crystal	symmetry	method	result
BaMgS2	P2_1/c	r²SCAN+rVV10	energy above hull (E_hull) 49 meV atom⁻¹; E_coh 4.57 eV/atom; calculated density 3.70 g/cc
Sc2HCl3	C2/m	HSE06 hybrid DFT	computed single-spin-channel band gap 1.54 eV
Ge2SiO6	Ibam	r²SCAN shifted to the HSE06 gap	na(589 nm) 1.57; RI at 589 nm (along b) 1.58; c-axis refractive index at 589 nm 1.57
MgIn3Ga2	C2/m	r2SCAN meta-GGA	average volume per atom 23 Å³ per atom
La2ZnMoO6	P-1	r²SCAN+U	average electron effective mass 11.00 m₀
In6MoO12	R-3	r2SCAN meta-GGA	energy above hull (E_hull) 32 meV atom⁻¹; E_coh 4.72 eV/atom; calculated density 6.94 g/cc
PbPtNpO6	P-31c	HSE06 hybrid DFT	computed E_gap 2.7 eV
NpVF6	Fm-3m	r²SCAN+U	ΔEf -3.6 eV/atom